First-principles data

crystal  space group  case  method  result
copper palladium oxide CuPd₄O₈  R3m  -  MACE-MPA-0 (machine-learned potential)  formation energy -0.4 eV/atom
AgAl₅ intermetallic  P3m1  aluminum-site cadmium (CdAl) (site 6 of 10), 1/40 substitution  HSE06 hybrid DFT  substitution energy 0.7 eV